First-principles data

unsupported (111) nanosheet comprising 6 cationic layers of orthorhombic Pca21-ZrO2, polar axis c, with 1 × (OH⁻ added on the positive face and H⁺ added on the negative face), doped with 1 La for Zr and 1 interstitial H per 46 Å² cell, dopants in the outermost cation layer at the polarization's positive face; r2SCAN+rVV10 (remark: not checked against measurements); dopant formation energy with H2O and hexagonal La2O3 as sources and monoclinic ZrO2 as sink: -2.079 eV per La
unsupported (111) nanosheet comprising 6 cationic layers of orthorhombic Pca21-HfO2, polar axis c, OH⁻ and H⁺ added on the positive and negative faces (1 × each), co-doped 2 La for Hf and 1 O vacancy per 45 Å² cell, dopants in the middle layers; r2SCAN+rVV10 (remark: not checked against measurements); energy of solution of lanthanum from hexagonal La2O3, forming monoclinic HfO2: 0.501 eV per La